Formula; Space group; Case; Theory; Remark; Result
MgTiGa2; P4/mmm, #123; +1.6% [001] uniaxial strain; HSE; without LO-TO splitting; ω_max(Γ) 328 cm-1
Nb2TaMo3; Cmm2; -; HSE; -; calculated E_gap 0.00 eV
TaZr3C2N2; Cmmm, #65; -; optB88-vdW; -; calculated E_gap 0.00 eV
Fr2RbBiH2F4; I4/mmm; -; HSE; -; calculated minimum direct energy gap 3.366 eV